{"formula": "chromium aluminium carbide MAX phase", "xc": "PBEsol, quasi-harmonic to first order", "mean linear thermal expansion at 300 K by PBEsol [10⁻⁶/K]": 7.4, "mean linear thermal expansion from 300 to 1000 K by PBEsol [10⁻⁶/K]": 8.9, "mean Grüneisen parameter at 300 K by PBEsol": 1.45, "thermal pressure coefficient at 300 K by PBEsol [MPa/K]": 4.31, "experiment": "linear thermal expansion coefficient = 12.8 10⁻⁶/K (211 MAX phase, polycrystal, dilatometry)"}